Calculated properties

Mo₅W₇ in C2/m | r2SCAN | imaginary dielectric function ε_2 (interband only) at 3 eV 25 | imaginary dielectric function ε_2 (interband only) at 5 eV 25
AlCu₆Sc₂ in P3̄m1 | r2SCAN | imaginary dielectric function ε_2 (interband only) at 3 eV 9.0 | imaginary dielectric function ε_2 (interband only) at 5 eV 7.4
Hf₃Sc in P6₃/mmc | r2SCAN | imaginary dielectric function ε_2 (interband only) at 3 eV 18 | imaginary dielectric function ε_2 (interband only) at 5 eV 5.6
ordered SrGa₀.₅Al₁.₅ in Pmm2 | r2SCAN | imaginary dielectric function ε_2 (interband only) at 0.5 eV 22 | imaginary dielectric function ε_2 (interband only) at 0.75 eV 19 | imaginary dielectric function ε_2 (interband only) at 1 eV 9.9 | imaginary dielectric function ε_2 (interband only) at 1.25 eV 18 | imaginary dielectric function ε_2 (interband only) at 1.5 eV 21 | imaginary dielectric function ε_2 (interband only) at 2 eV 8.8